Simulation summary

With r2SCAN+rVV10 with HSE06 band edges, we obtain for the cubic NaI(100)/tetragonal PdS(001) interface a valence offset (film less substrate) of -0.449 eV and a conduction offset (film less substrate) of 3.14 eV. Calculations on the cubic GaAs(111)A/rhombohedral Sb2TeSe2(0001) interface, fit 2 with r2SCAN+rVV10 with HSE06 band edges yield a valence offset (film less substrate) of 0.752 eV and a conduction offset (film less substrate) of 1.55 eV. With r2SCAN+rVV10 with HSE06 band edges, we obtain for the monoclinic YNbO4(010)/4H SiC(11-20) interface a valence offset (film less substrate) of -2.71 eV and a conduction offset (film less substrate) of -0.671 eV. Calculations on the rhombohedral InSe(0001)/rhombohedral KLuS2(0001) interface with r2SCAN+rVV10 with HSE06 band edges yield a valence offset (film less substrate) of -1.36 eV and a conduction offset (film less substrate) of -3.52 eV.